Simulation summary

* Si-doped GaAlAs2 (P-4m2, 1.4×10²¹ cm⁻³, 6.25% of As sites substituted), ordered alloy, periodically repeated neutral dopants, lattice constants fixed at the undoped r2SCAN values, no SOC: LAK on r2SCAN geometries (remark: not checked against measurements) hole Fermi energy Ev − EF of the undoped host at equal hole density in the rigid-band approximation 0.285 eV, rigid-band density of states at the Fermi level of the undoped host at the same hole concentration 7.7e+21 per eV per cm³
* Be-doped GaAlAs2 (P-4m2, 1.4×10²¹ cm⁻³, 12.5% of Al sites substituted), ordered alloy, periodically repeated neutral dopants, lattice constants fixed at the undoped r2SCAN values, no SOC: HSE06 on r2SCAN geometries (remark: not checked against measurements) εv − εF 0.298 eV, EC − EF 2.026 eV
* BAs (F-43m) with 3.12% of the B atoms replaced by Zn (1.1×10²¹ cm⁻³), periodic array of neutral dopants, at the undoped r2SCAN lattice, no spin-orbit coupling: r2SCAN meta-GGA (remark: not checked against measurements) εv − εF 0.352 eV, EC − EF 1.551 eV
* C-doped GaAlAs2 (P-4m2, 1.4×10²¹ cm⁻³, 6.25% of As sites substituted), ordered alloy, periodically repeated neutral dopants, lattice constants fixed at the undoped r2SCAN values, no SOC: TASK on r2SCAN geometries (remark: not checked against measurements) εv − εF 0.268 eV, EC − EF 2.187 eV
* AlAs (F-43m) with Cd on 6.25% of the Al sites (1.4×10²¹ cm⁻³), periodic array of neutral dopants, at the undoped r2SCAN lattice, no spin-orbit coupling: LAK on r2SCAN geometries (remark: not checked against measurements) hole Fermi energy Ev − EF of the undoped host at equal hole density in the rigid-band approximation 0.231 eV, rigid-band density of states at the Fermi level of the undoped host at the same hole concentration 8.9e+21 per eV per cm³
* Hg-doped InP (F-43m, 3.1×10²⁰ cm⁻³, 1.56% of In sites substituted), periodically repeated neutral impurity, at the pure host's r2SCAN+rVV10 lattice constants, SOC not included: r2SCAN meta-GGA (remark: not checked against measurements) εv − εF 0.107 eV, EC − EF 1.121 eV
* ZnSe (F-43m) with Na on 1.56% of the Zn sites (3.4×10²⁰ cm⁻³), periodic array of neutral dopants, at the undoped r2SCAN lattice, no spin-orbit coupling: LAK on r2SCAN geometries (remark: not checked against measurements) distance of EF below the VB edge (undoped host, equal number of holes, jellium countercharge) 0.089 eV
* Ta-doped 2H-MoTe2 (P63/mmc) with 4.17% of Mo sites substituted (5.4×10²⁰ cm⁻³), bulk layered material, ordered neutral dopants, lattice constants fixed at pristine r2SCAN+rVV10 values, SOC neglected: r2SCAN on r2SCAN+rVV10 geometries (remark: not checked against measurements) hole Fermi energy Ev − EF of the undoped host at equal hole density in the rigid-band approximation 0.139 eV, rigid-band density of states at the Fermi level of the undoped host at the same hole concentration 8.1e+21 per eV per cm³
* crystalline AlP (F-43m) containing 6.25 C_P impurities per hundred P sites (1.5×10²¹ cm⁻³), periodic dopants in the neutral charge state, lattice vectors of the r2SCAN-relaxed undoped host, spin-orbit effects omitted: r2SCAN meta-GGA (remark: not checked against measurements) hole Fermi energy Ev − EF of the undoped host at equal hole density in the rigid-band approximation 0.207 eV, rigid-band density of states at the Fermi level of the undoped host at the same hole concentration 1.1e+22 per eV per cm³
* Be-doped GaSb (F-43m, 2.7×10²⁰ cm⁻³, 1.56% of Ga sites substituted), periodically repeated neutral impurity, at the pure host's r2SCAN+rVV10 lattice constants, SOC not included: TASK on r2SCAN geometries (remark: not checked against measurements) hole Fermi energy Ev − EF of the undoped host at equal hole density in the rigid-band approximation 0.175 eV, rigid-band density of states at the Fermi level of the undoped host at the same hole concentration 2.5e+21 per eV per cm³
* Si3Ge (space group P-4m2) in which Tl replaces 6.25% of the Ge atoms (7.5×10²⁰ cm⁻³), ordered alloy, periodically repeated neutral dopants, lattice constants fixed at the undoped r2SCAN values, no SOC: HSE06 on r2SCAN geometries (remark: not checked against measurements) hole Fermi energy Ev − EF of the undoped host at equal hole density in the rigid-band approximation 0.277 eV, rigid-band density of states at the Fermi level of the undoped host at the same hole concentration 4.4e+21 per eV per cm³
* InAlP2, P-4m2 phase, with 6.25% of P replaced by C (1.4 × 10^21 cm^-3), ordered alloy, periodically repeated neutral dopants, lattice constants fixed at the undoped r2SCAN values, no SOC: LAK on r2SCAN geometries (remark: not checked against measurements) hole Fermi energy Ev − EF of the undoped host at equal hole density in the rigid-band approximation 0.282 eV, rigid-band density of states at the Fermi level of the undoped host at the same hole concentration 9.7e+21 per eV per cm³
* Li-doped CdTe (F-43m, 4.5×10²⁰ cm⁻³, 3.12% of Cd sites substituted), periodically repeated neutral impurity, at the pure host's r2SCAN+rVV10 lattice constants, SOC not included: LAK on r2SCAN geometries (remark: not checked against measurements) εv − εF 0.121 eV, EC − EF 1.588 eV
* Mg-doped AlSb (F-43m, 2.7×10²⁰ cm⁻³, 1.56% of Al sites substituted), periodically repeated neutral impurity, at the pure host's r2SCAN+rVV10 lattice constants, SOC not included: TASK on r2SCAN geometries (remark: not checked against measurements) distance of EF below the VB edge (undoped host, equal number of holes, jellium countercharge) 0.115 eV
* BP (F-43m) with Be on 1.56% of the B sites (6.7×10²⁰ cm⁻³), periodic array of neutral dopants, at the undoped r2SCAN lattice, no spin-orbit coupling: r2SCAN meta-GGA (remark: not checked against measurements) hole Fermi energy Ev − EF of the undoped host at equal hole density in the rigid-band approximation 0.229 eV, rigid-band density of states at the Fermi level of the undoped host at the same hole concentration 4.5e+21 per eV per cm³
* GaAlAs2 (space group P-4m2) in which Mg replaces 6.25% of the Ga atoms (6.8×10²⁰ cm⁻³), ordered alloy, periodically repeated neutral dopants, lattice constants fixed at the undoped r2SCAN values, no SOC: r2SCAN meta-GGA (remark: not checked against measurements) hole Fermi energy Ev − EF of the undoped host at equal hole density in the rigid-band approximation 0.186 eV, rigid-band density of states at the Fermi level of the undoped host at the same hole concentration 5.9e+21 per eV per cm³
* crystalline InP (F-43m) containing 6.25 Hg_In impurities per hundred In sites (1.2×10²¹ cm⁻³), periodically repeated neutral impurity, at the pure host's r2SCAN+rVV10 lattice constants, SOC not included: r2SCAN meta-GGA (remark: not checked against measurements) εv − εF 0.241 eV, EC − EF 1.191 eV
* BP (F-43m) with Ge on 6.25% of the P sites (2.7×10²¹ cm⁻³), periodic array of neutral dopants, at the undoped r2SCAN lattice, no spin-orbit coupling: LAK on r2SCAN geometries (remark: not checked against measurements) distance of EF below the VB edge (undoped host, equal number of holes, jellium countercharge) 0.554 eV
* Zn-doped GaSb (F-43m, 5.5×10²⁰ cm⁻³, 3.12% of Ga sites substituted), periodically repeated neutral impurity, at the pure host's r2SCAN+rVV10 lattice constants, SOC not included: TASK on r2SCAN geometries (remark: not checked against measurements) εv − εF 0.266 eV, EC − EF 1.161 eV
* crystalline SiGe (F-43m) containing 6.25 Be_Si impurities per hundred Si sites (1.5×10²¹ cm⁻³), ordered alloy, periodically repeated neutral dopants, lattice constants fixed at the undoped r2SCAN values, no SOC: LAK on r2SCAN geometries (remark: not checked against measurements) distance of EF below the VB edge (undoped host, equal number of holes, jellium countercharge) 0.655 eV
* InAs (F-43m) with Sn on 6.25% of the As sites (1.1×10²¹ cm⁻³), periodic array of neutral dopants, at the undoped r2SCAN+rVV10 lattice, no spin-orbit coupling: r2SCAN meta-GGA (remark: not checked against measurements) distance of EF below the VB edge (undoped host, equal number of holes, jellium countercharge) 0.280 eV
* Si3Ge (space group P-4m2) in which In replaces 0.521% of the Si atoms (1.9×10²⁰ cm⁻³), ordered alloy, periodic neutral dopants, 2Si+2Ge neighbor site, undoped r2SCAN lattice parameters, site sym. mm2, w/o SOC: LAK on r2SCAN geometries (remark: not checked against measurements; another form is close in energy, and other methods may prefer it) hole Fermi energy Ev − EF of the undoped host at equal hole density in the rigid-band approximation 0.120 eV, rigid-band density of states at the Fermi level of the undoped host at the same hole concentration 2.6e+21 per eV per cm³
* P-3m1 HfS2 doped with 1.7×10^21 cm^-3 N on S sites (5.56% substitution), bulk layered material, ordered neutral dopants, lattice constants fixed at pristine r2SCAN+rVV10 values, SOC neglected: LAK on r2SCAN+rVV10 geometries (remark: not checked against measurements) distance of EF below the VB edge (undoped host, equal number of holes, jellium countercharge) 0.268 eV
* crystalline germanium (Fd-3m) with 3.4×10²⁰ cm⁻³ of beryllium impurities occupying 0.781% of the lattice sites, periodic dopants in charge state q = 0, undoped lattice parameters from r2SCAN, w/o SOC, CB edge taken as Ec(L): r2SCAN meta-GGA (remark: not checked against measurements) εv − εF 0.314 eV, EC − EF 0.726 eV
* Li-doped ZnSe (F-43m, 3.4×10²⁰ cm⁻³, 1.56% of Zn sites substituted), periodic dopants in the neutral charge state, lattice vectors of the r2SCAN-relaxed undoped host, spin-orbit effects omitted: TASK on r2SCAN geometries (remark: not checked against measurements) εv − εF 0.089 eV, EC − EF 2.912 eV
* GaSb (F-43m) with Be on 3.12% of the Ga sites (5.5×10²⁰ cm⁻³), periodic array of neutral dopants, at the undoped r2SCAN+rVV10 lattice, no spin-orbit coupling: LAK on r2SCAN geometries (remark: not checked against measurements) εv − εF 0.252 eV, EC − EF 1.039 eV
* ZnTe (F-43m) with P on 6.25% of the Te sites (1.1×10²¹ cm⁻³), periodic array of neutral dopants, at the undoped r2SCAN+rVV10 lattice, no spin-orbit coupling: HSE06 on r2SCAN geometries (remark: not checked against measurements) distance of EF below the VB edge (undoped host, equal number of holes, jellium countercharge) 0.260 eV
* Zn-doped BAs (F-43m, 5.7×10²⁰ cm⁻³, 1.56% of B sites substituted), periodic dopants in the neutral charge state, lattice vectors of the r2SCAN-relaxed undoped host, spin-orbit effects omitted: HSE06 on r2SCAN geometries (remark: not checked against measurements) hole Fermi energy Ev − EF of the undoped host at equal hole density in the rigid-band approximation 0.248 eV, rigid-band density of states at the Fermi level of the undoped host at the same hole concentration 3.6e+21 per eV per cm³
* crystalline BAs (F-43m) containing 6.25 Be_B impurities per hundred B sites (2.3×10²¹ cm⁻³), periodic dopants in the neutral charge state, lattice vectors of the r2SCAN-relaxed undoped host, spin-orbit effects omitted: r2SCAN meta-GGA (remark: not checked against measurements) distance of EF below the VB edge (undoped host, equal number of holes, jellium countercharge) 0.593 eV
* cubic BN (F-43m) with C/(C+N) = 3.12% (2.7×10²¹ cm⁻³), neutral impurities periodically arranged on sites of -43m symmetry, undoped crystal's r2SCAN cell dimensions, no spin-orbit interaction: HSE06 on r2SCAN geometries (remark: not checked against measurements; another form is close in energy, and other methods may prefer it) distance of EF below the VB edge (undoped host, equal number of holes, jellium countercharge) 0.348 eV
* Tl-doped Si3Ge (P-4m2, 1.5×10²¹ cm⁻³, 12.5% of Ge sites substituted), ordered alloy, periodically repeated neutral dopants, lattice constants fixed at the undoped r2SCAN values, no SOC: r2SCAN meta-GGA (remark: not checked against measurements) hole Fermi energy Ev − EF of the undoped host at equal hole density in the rigid-band approximation 0.430 eV, rigid-band density of states at the Fermi level of the undoped host at the same hole concentration 5.9e+21 per eV per cm³
* Sb-doped 2H-MoTe2 (P63/mmc) with 1% of Te sites substituted (2.6×10²⁰ cm⁻³), bulk layered material, ordered neutral dopants, lattice constants fixed at pristine r2SCAN+rVV10 values, SOC neglected: TASK on r2SCAN+rVV10 geometries (remark: not checked against measurements; the sampled k-points may miss some valleys) distance of EF below the VB edge (undoped host, equal number of holes, jellium countercharge) 0.090 eV